Computed values

Task: estimate the LAK on r²SCAN geometries result for an O atom (bonded to 2 Ga and 1 Zn; 3.67 Å from the defect) at interstitial H (charge -1; as a hydroxyl; nearest metals Zn at 2.3 Å, Ga at 2.3 Å, Ga at 2.5 Å, Ga at 2.6 Å and Zn at 2.9 Å) in amorphous InGaZnO<sub>4</sub> (a-InGaZnO<sub>4</sub>) (remark: such values missed their lab check; a learned potential made the glass; it may ionize in a larger cell; metals trap two of the electrons, and in HSE06 such forms are almost never as stable as charge +1).
Answer: ¹⁷O quadrupole coupling constant (C_Q) 5.10 MHz

Q: What does r²SCAN give for an O atom (bonded to 3 In and 1 Ga; 3.71 Å from the defect) at an O vacancy holding one H (charge -1; as H on metal; the missing O was bonded to 2 In and 2 Ga; nearest metals In at 2.0 Å, In at 2.3 Å, Ga at 2.3 Å, Ga at 2.3 Å and In at 2.9 Å) in amorphous multicomponent oxide with In, Ga and Zn cations in a mole ratio of 3:2:1 (remark: such values missed their lab check; a learned potential made the glass; it may ionize in a larger cell; metals trap two of the electrons, and in HSE06 such forms are almost never as stable as charge +1)?
A: The ¹⁷O quadrupole coupling constant (C_Q) is 3.82 MHz and the electric field gradient asymmetry parameter is 0.71.

Q: What does r²SCAN give for an O atom (bonded to 2 In and 1 Zn; 3.25 Å from the defect) at an O vacancy holding one H (charge -1; as H on metal; the missing O was bonded to 2 In and 1 Ga; nearest metals In at 1.9 Å, Ga at 2.1 Å, In at 2.3 Å, Zn at 2.7 Å and Zn at 3.2 Å) in amorphous multicomponent oxide with In, Ga and Zn cations in a mole ratio of 2:1:1 (remark: such values missed their lab check; a learned potential made the glass; it may ionize in a larger cell; metals trap two of the electrons, and in HSE06 such forms are almost never as stable as charge +1)?
A: The ¹⁷O quadrupole coupling constant (C_Q) is -5.28 MHz and the electric field gradient asymmetry parameter is 0.78.

Task: estimate the LAK on r²SCAN geometries result for an O atom (bonded to 3 Ga and 1 Zn; 3.07 Å from the defect) at interstitial H (charge -1; as a hydroxyl; nearest metals Ga at 2.4 Å, Zn at 2.5 Å, Zn at 2.5 Å, Ga at 2.8 Å and In at 3.0 Å) in amorphous multicomponent oxide with In, Ga and Zn cations in a mole ratio of 1:4:1 (remark: such values missed their lab check; a learned potential made the glass; it may ionize in a larger cell; metals trap two of the electrons, and in HSE06 such forms are almost never as stable as charge +1).
Answer: ¹⁷O quadrupole coupling constant (C_Q) 3.11 MHz